Computed values

Compound	Symmetry	Theory	CBM effective mass [m₀]
RbLi2Ga2(BO3)3	No. 13	DFT-r2SCAN	0.53
thorium disulphide	No. 225	DFT-r2SCAN	1.40
BiMnO(AsO4)	No. 2	r2SCAN+U	1.10
Rh(SH)S	No. 160	r2SCAN+rVV10	0.52
lithium cesium chromate	No. 14	DFT-r2SCAN	16.00
half-Heusler ScPdBi	-	DFT-r2SCAN	0.72
RbAgZrCl6	No. 163	r2SCAN+rVV10	6.10
HgP2	P21/c	DFT-r2SCAN	0.22
C10H14N3NaO5S	P-1	r2SCAN+rVV10	9.60
KLiCdO2	No. 12	DFT-r2SCAN	0.42
PaNbMoO6	P-31c	r2SCAN+U	3.30
Fr4TcO5	No. 79	DFT-r2SCAN	3.50
LiSrLa3FeO8	No. 38	r2SCAN+U	49.00
benzenesulfonamide	No. 7	r2SCAN+rVV10	3.70
C8H6N4O2	No. 14	r2SCAN+rVV10	7.10
CdSnSbP	No. 24	HSE06 + spin-orbit coupling	0.05